Calculations on a surface Hf atom (bonded to 5 O, and to C of the adsorbate; 1.6 Å below the adsorbate-free surface's top heavy atom) beside intact adsorbed C2H2 on hydroxylated monoclinic HfO₂(1̄11) surface (2.3 terminal OH/nm², 2.3 bridging OH/nm²) (areal coverage of 0.76 per square nanometer) with HSE06 ΔSCF on r2SCAN+rVV10 geometries (remark: its lab check passed, but had no case like this; a bond of the surface opens; less sure for a transition metal in a compound) yield a ΔBE(Hf 4f7/2) vs. the substrate peak of -0.23 eV.